Task: estimate the r²SCAN with HSE06 band edges result for a substitutional selenium impurity at the phosphorus site in hexagonal CaIn₂P₂ [P6₃/mmc] (at the allowed chemical potentials that minimize its formation energy).
Answer: energy of defect formation with the Fermi level at the gap centre 1.30 eV

Q: What does r2SCAN give for stannite-type CFTSe (001) (terminated by half a layer of Cu, with 2 Se beneath)?
A: The direction-averaged surface stress (tensile positive) is 0.1 N/m.

Task: estimate the r2SCAN result for monoclinic Ir₃Si₅ [P2₁/c].
Answer: E_form -0.67 eV atom⁻¹

Task: estimate the HSE06 result for a substitutional lanthanum impurity at the barium site in orthorhombic AsBaCaMgP [Cmc2₁] (remark: further charges may be stable).
Answer: (1+/0) defect level above the top of the valence band 1.29 eV and (1+/0) defect level below the bottom of the conduction band 0.02 eV

Task: estimate the r2SCAN result for orthorhombic BaIn₂Pd (100) [Cmcm] (BaIn2Pd-terminated, with BaIn2Pd beneath).
Answer: outward relaxation of surface Ba atoms relative to the slab center -0.09 Å, outward relaxation of surface Pd atoms relative to the slab center -0.21 Å and outward relaxation of surface In atoms relative to the slab center 0.02 Å

Q: What does HSE06 give for interstitial H in ZnWN2 [P63/mmc]?
A: The (1+/0) defect level above the top of the valence band is 0.96 eV and the (1+/0) defect level below the bottom of the conduction band is 0.00 eV.

Task: estimate the HSE06 result for tetragonal CoNa₅O₂S (100) [P4/mmm] (Na₃CoO₂-terminated, with Na₂S beneath, from the bulk band edges).
Answer: valence band maximum below the vacuum level 4.51 eV

Task: estimate the r2SCAN result for monoclinic yttrium metaphosphate (101̄) [P2₁/m] (terminated by 2 O, with 2 O beneath).
Answer: outward relaxation of surface O atoms relative to the slab center 0.18 Å

Q: What does r²SCAN with HSE06 band edges give for a substitutional silicon impurity at the gallium site in monoclinic AlGa₃N₄ [Pm] (Wyckoff position 1b at (0.0, 0.5, 0.5), most favourable chemical potential limit for the defect)?
A: The energy of defect formation with the Fermi level at the gap centre is -0.54 eV.

Task: estimate the r2SCAN result for a dilute Pt solute in D022 titanium trialuminide (remark: it replaces Ti; with a chemical potential of -1.72 eV for the replaced atom).
Answer: solution enthalpy referenced to the pure solute element -1.61 eV

Task: estimate the HSE06 result for K migration by the interstitial mechanism in BN [P63/mmc] (hexagonal, charge +1).
Answer: E_mig within the (0 0 1) plane 0.19 eV

Task: estimate the r2SCAN result for molybdenum diffusing interstitially in 4H-silicon carbide (q = +1, unpaired electrons: 1) (remark: this method missed its lab check).
Answer: E_mig (within the (0 0 1) plane) 3.32 eV

Q: What does r2SCAN give for hexagonal AgAl₃Sc₃Si₂ (101̄0) [P6̄2m] (terminated by half a layer of ScAgAl, with Al beneath)?
A: The average surface formation energy is 1.32 J/m2 and the isotropic part of the mean tensile surface stress is 1.7 N/m.

Task: estimate the r²SCAN+U result for the (10-11) surface of CoAs2O6 [P-31m] (ending in half a plane of Co over O).
Answer: outward relaxation of surface Co atoms relative to the slab center -0.60 Å

Q: What does r2SCAN give for the (0001) surface of Nb3VSe6 [P6322] (ending in 3 Se over 3 Nb)?
A: The WF is 5.72 eV.

Task: estimate the r²SCAN+rVV10 result for rhombohedral MnP₂S₆ [R3].
Answer: exfoliation energy 16.7 meV/Å², exfoliation energy 55 meV per atom, monolayer ionization potential 6.43 eV and 1L electron affinity 5.63 eV